DFT results

Within r2SCAN+SOC, LiSr2LaSe4 in P2/m is found to have a V/N of 28.8 Å³/atom.